At the ωB97X-D3(BJ) level, the gas-phase reaction WCl$_{6}$ + CH$_{3}$SH → W(CH$_{3}$S)Cl$_{5}$ + HCl shows a W-S distance (new bond in the first product) of 2.31 Å, a W-S Mayer bond order (new bond in the first product) of 1.35, a Hirshfeld charge on the W in the first product of 0.52 e, a H-Cl distance (new bond in the second product) of 1.28 Å and a H-Cl Mayer bond order (new bond in the second product) of 0.99.